compound, symmetry, theory, single-crystal elastic constant C44 [GPa], single-crystal elastic constant C55 [GPa], single-crystal elastic constant C66 [GPa]
NdAuAl, Pnma, r2SCAN, 57.7, 34.6, 35.2